DFT results

With r²SCAN+rVV10, we obtain for Ba-W co-doped m-HfO2 (P21/c), 3.12 cat% Ba and 3.12 cat% W (fully relaxed, single Hf30BaWO64 SQS) a density of 10.073 g/cm³ and an effective polar phonon frequency of 331 cm-1.
With r²SCAN on r²SCAN+rVV10 geometries, we obtain for a free-standing (001) film of 6 cation layers cut from polar orthorhombic (Pca21) Hf0.5Zr0.5O2 (polar axis c, Hf and Zr in alternate planes, 1×2 cell, with 2 × (OH⁻ added on the positive face and H⁺ added on the negative face), doped with 1 Ca for Hf and 1 O vacancy per 53 Å² cell, dopants in the outermost cation layer at the polarization's positive face) (remark: not checked against measurements; includes a lasting rearrangement of the host; sensitive to the arrangement of H) a change on doping in the vacuum-level step (polarization's positive face minus polarization's negative face) of 0.84 eV.